Rh3In (space group Pmmn), (100) surface, 4.5 Å film by DFT-r2SCAN => surface energy per unit area 1.4 J m-2